Computed values

1. CuAl (Pm-3m, no. 221): PBE DOS near EF (about ±0.2 eV) 0.349 states/eV per atom
2. RuCoNi (I4mm, no. 107): PBEsol DOS near EF (about ±0.2 eV) 1.437 states/eV per atom, Fermi velocity averaged over the Fermi surface 2.953 10⁵ m/s, degree of spin polarisation around EF -4.01 %
3. TaNbN (Cm, no. 8), +1.6% biaxial strain in the (001) plane, other dimensions held: PBE DOS near EF (about ±0.2 eV) 0.402 states/eV per atom, strain energy per atom 12.87 meV/atom, average in-plane stress (σxx + σyy)/2 (tensile > 0) 9.048 GPa
4. ScAlAs₂ (I4₁/amd, no. 141): PBEsol DOS near EF (about ±0.2 eV) 0.198 states/eV per atom, E − E(P4/mmm) 21.30 meV/atom
5. FeCo₂Pt (Pmmm, no. 47): PBE DOS near EF (about ±0.2 eV) 0.974 states/eV per atom, Fermi velocity averaged over the Fermi surface 2.988 10⁵ m/s, degree of spin polarisation around EF -58.32 %, largest on-site spin moment 2.655 μ_B
6. RhAl (P3m1, no. 156): LDA DOS near EF (about ±0.2 eV) 0.709 states/eV per atom, Fermi velocity averaged over the Fermi surface 4.572 10⁵ m/s
7. IrNiGe2 (Pmn21), +3% biaxial strain in the (001) plane: PBE DOS near EF (about ±0.2 eV) 0.274 states/eV per atom, strain energy per atom 18.82 meV/atom, average in-plane stress (σxx + σyy)/2 (tensile > 0) 6.377 GPa
8. CoNiCu₂ (P3m1, no. 156), -2% biaxial strain in the (0001) plane: LDA DOS near EF (about ±0.2 eV) 0.905 states/eV per atom, Fermi velocity averaged over the Fermi surface 3.225 10⁵ m/s, degree of spin polarisation around EF -63.14 %, largest on-site spin moment 1.665 μ_B
9. bcc Fe (Im-3m): r2SCAN DOS near EF (about ±0.2 eV) 0.752 states/eV per atom, Fermi velocity averaged over the Fermi surface 4.377 10⁵ m/s, degree of spin polarisation around EF -67.58 %, G_VRH 63.31 GPa, modulus of elasticity (Hill average) 169.5 GPa, elastic stiffness coefficient c11 222.0 GPa [lab value: shear modulus = 81.4 GPa (α), Young's modulus = 197 GPa (refined iron), C11 = 228 GPa (bcc, single crystal, 298 K)]
10. AgIn (P-3m1, no. 164): AM05 (remark: doubtful: the k-mesh, or the interpolation on it, may be too coarse) DOS near EF (about ±0.2 eV) 0.422 states/eV per atom, Fermi velocity averaged over the Fermi surface 8.625 10⁵ m/s
11. NiAl₃ (I4/mmm, no. 139): WC DOS near EF (about ±0.2 eV) 0.503 states/eV per atom, Fermi velocity averaged over the Fermi surface 6.825 10⁵ m/s
12. WMoC2 (Pmm2), +1.6% uniaxial strain along [010], other dimensions held: PW91 DOS near EF (about ±0.2 eV) 0.192 states/eV per atom, Fermi velocity averaged over the Fermi surface 4.774 10⁵ m/s